Simulation summary

When K$_{2}$NaLi$_{3}$Ni$_{2}$O$_{4}$ (#21) is calculated with HISS (remark: doubtful: the cell and its end members may not have kept one structure), the enthalpy of mixing ΔH$_{mix}$ from the I4/mmm end members KNa$_{2}$NiO$_{2}$ and KLi$_{2}$NiO$_{2}$ is 13.42 meV per atom.